{"formula": "low-density non-crystalline InGaZnO4 (mass density 5.53 g/cm³)", "case": "In atom (with a share of the trapped electrons; neighbours O at 2.14, 2.14, 2.31 and 2.58 Å; H at 2.31 Å; nearest metal Zn at 2.60 Å; 2.27 Å from the defect) at an O vacancy holding one H (charge -1; as H on metal; the missing O was bonded to 1 In and 2 Ga; nearest metals Ga at 1.6 Å, In at 2.3 Å, Ga at 2.6 Å, Zn at 3.5 Å and Ga at 3.5 Å)", "xc": "LAK on r2SCAN geometries", "remark": "such values missed their lab check, which had only other elements; a learned potential made the glass; metals trap two of the electrons, and in HSE06 such forms are almost never as stable as charge +1; includes a lasting rearrangement of the glass", "nuclear quadrupole interaction constant C_Q(¹¹⁵In) [MHz]": -384, "EFG tensor asymmetry": 0.81}